Computed values

## CH$_2$NH$_2$* dissociation to CH$_2$NH* + H* on the TiN(100) surface exposing both N and Ti
rev-vdW-DF2 results
TS N···H distance (bond cleavage): 1.49 angstrom
absolute value of the transition-state imaginary frequency, frozen slab: 401 1/cm
net adsorbate charge at the transition state from Bader analysis: -0.52 e
ZPVE correction to the forward barrier height: -0.17 eV

## Si(111), with one H on each top Si atom, etch step (*Si)3SiH + HF(g) → (*Si)3SiF + H2(g) (HF replacing H), 1.15 nm² cell
transition-state theory on rev-vdW-DF2//r²SCAN+rVV10 results
remark: r2SCAN+rVV10 missed its lab check on barriers
log10 of the pseudo-first-order rate constant in s⁻¹ per free site, from the gas at 1 Torr and 25 °C: -14.9
log10 of the pseudo-first-order rate constant in s⁻¹ per free site, from the gas at 1 Torr and 250 °C: -7.0
log10 of the pseudo-first-order rate constant in s⁻¹ per free site, from the gas at 1 Torr and 600 °C: -2.8
common logarithm of the elementary-step rate constant in s⁻¹ at 25 °C, referenced to the adsorbed state: -7.9

## hydrogenated amorphous silicon carbonitride (SiCN:H) with 39% H (modelled as Si36N22C28H54), reaction Si-CH3 + H2 → Si-H + CH4 of one molecule with one Si-CH3 bond, at one 1.85 Å bond picked for a low product, with the attacked Si bonded to 2 N and 2 C, and the leaving C to 3 H and 1 Si at angles of 108°, 110° and 114° to the bond
r²SCAN+rVV10 results
remark: not checked against measurements; the glass is a bond-switching model
encounter complex energy relative to the infinitely separated molecule and glass: -0.05 eV

## NbSi$_2$ [P6$_2$22], silicon vacancy defect
r2SCAN meta-GGA results
remark: not checked against measurements
migration volume along c: 2.2 Å3
harmonic TST attempt frequency (Vineyard) for hops along c: 8.7 THz
magnitude of the imaginary frequency at the saddle point along c: 4.0 THz

## a-In–Ga–Zn–O with cation ratio In:Ga:Zn = 2:1:1, O atom (bonded to 1 In and 2 Zn at 1.92 to 2.05 Å), quenched sample no. 5, free of defects
LAK on r²SCAN geometries results
remark: such values missed their lab check; a learned potential made the glass; the sign means little, as η is near 1
¹⁷O quadrupolar coupling constant C_Q: 4.42 MHz

## CO adspecies on the Si-terminated (011) surface of IrSi (cell axes b < a < c)
r²SCAN+rVV10//rev-vdW-DF2 results
remark: the same calculation in rev-vdW-DF2 missed its lab check
adsorption energy (negative values indicate binding): -1.62 eV
E$_f$ [CH$_4$(g)/H$_2$O(g)/H$_2$(g) reference]: 1.45 eV

## polar orthorhombic (Pca21) HfO$_2$ with In on 6.25% of the cation sites and compensating vacancies on 1.56% of the O sites, one Hf$_{30}$In$_2$O$_{63}$ quasi-random supercell as a single-domain (111) film, equibiaxial strain of 0%, Voigt axes set with 1 on the long axis and 3 on the polarization vector counted from the fluorite structure
DFT-LDA results
remark: not checked against measurements
piezoelectric modulus e$_{33}$: -1.30 C/m2
piezoelectric modulus e$_{31}$: -1.15 C/m2
piezoelectric modulus e$_{32}$: -1.18 C/m2
piezoelectric modulus e$_{15}$: -0.08 C/m2
piezoelectric modulus e$_{24}$: 0.66 C/m2

## Ge(100)-(2×1) with OH-Ge-Ge-H dimers, all oriented the same way along the row, reaction O-H* + SiH3(NiPr2) → O-SiH3* + HNiPr2 (first ligand exchange), surface cell area 1.28 nm²
RPBE//r²SCAN+rVV10 results
remark: r2SCAN+rVV10 missed its lab check on barriers; a higher saddle may lie on the way; the by-product is still bonded
activation energy of the reverse reaction starting from the adsorbed products: 0.38 eV

## free-standing 2H-MoSe$_2$ monolayer with I at the Se site
rev-vdW-DF2 results
remark: a further charge may be stable
stable defect charge q (E$_F$ = midgap): 1 e

## oxygen vacancy (V_O) close to the interface between amorphous HfO$_2$ and amorphous InGaZn$_4$O$_7$, z = 0.1 Å into a-InGaZn$_4$O$_7$ (z = 0 at interface 2), bonding neighbors: 2 Hf, 1 Zn
TASK results
remark: one site in one model; shallow levels aren't counted; a lower structure may be missing
charge state stable throughout the band gap of amorphous InGaZn$_4$O$_7$: 2 e

## gas-phase formation of Mo(SiH$_3$)F$_4$ and SiH$_3$F from MoF$_5$ and Si$_2$H$_6$ by silylation
PW6B95-D3(BJ)//ωB97X-D3(BJ) results
remark: not checked against measurements; part of the path wasn't followed, so the barrier may be higher
transition-state enthalpy at 298 K (relative to the separated reactants, doublet path): 11.5 kJ/mol

## gaseous Mo(Me-amd), name: (N,N'-dimethylacetamidinato)molybdenum
ωB97X-D3(BJ) results
zero-point energy: 3.571 eV